Computed values

DFT-PBE gives rock-salt TiN [Fm-3m] (+1% uniaxial strain along [001]) a D(E) averaged from about 0.2 eV below to about 0.2 eV above E$_{F}$ of 0.427 states/eV per atom, an average electron speed at the Fermi level of 6.975 10⁵ m/s, a ΔE vs. the undeformed cell of 1.498 meV atom⁻¹ and an axial stress under uniaxial loading (tensile positive) of 5.069 GPa.

rev-vdW-DF2 predicts that Sn$_{4}$S$_{2}$SeTe [Pm] (-0.5% biaxial strain in the (100) plane) has a longest S bond length in the first coordination shell of 2.705 Å and an ε$_{⊥}$ (normal to the (100) plane) of 0.621 %.

DFT-PBEsol gives BaPbO3 [Imma] (remark: doubtful: the gap is so narrow that the bands may be inverted) an electron effective mass of 0.57 m0.

revPBE gives Li2TaNbO6 [R-3] an electron effective mass of 0.61 m0.